DFT results

compound  symmetry  method  remark  result
Cr2 O12 Re2 Sr3  #115  r²SCAN  -  ΔE<sub>f</sub> -2.48 eV atom⁻¹
Ag1 Cs1 O2  #63  r²SCAN  -  ΔE<sub>f</sub> -0.77 eV atom⁻¹
As1 N1 O1 Th2  #67  HSE  -  ΔE<sub>f</sub> -2.42 eV atom⁻¹
C4 Pt1 Rb2  #164  r²SCAN+rVV10  -  average volume per atom 26.8 A^3/atom
Sr2Mg2Mn2Ge3  I4mm  r²SCAN  -  volumetric mass density 4.37 g/cm^3; cohesion energy 3.27 eV atom⁻¹
Ir1 O3 Rb2  #11  r²SCAN  -  average volume per atom 23.9 A^3/atom
nickel monophosphide  #36  GGA-PBE  -  ΔE<sub>f</sub> -0.44 eV atom⁻¹
Ga2 Gd3 Ir1 Ni3  #74  r²SCAN  the magnetic order is undecided  maximum atomic magnetic moment μ<sub>max</sub> 7.14 μB; saturation magnetisation μ_0M_s 1.66 T; abs(P(E<sub>F</sub>)) 6 %; energetic preference for ferromagnetism over the lowest-lying alternative ordering 2 meV per magnetic atom
Br7 H7 N2 Si3  #1  r²SCAN+D4  -  net magnetic moment μ 0.00 Bohr magnetons per atom
KLiZnO2  I-4m2  HSE  -  net magnetic moment μ 0.00 Bohr magnetons per atom
Ti2Ni2GeSi  P-4m2  r²SCAN  -  volumetric mass density 6.00 g/cm^3; signed distance to the hull of all other phases (positive above) 23 meV per atom; cohesion energy 5.32 eV atom⁻¹
Ca1 Mn2 P2  #164  HSE  -  E<sub>g</sub> (HSE06) 0.78 eV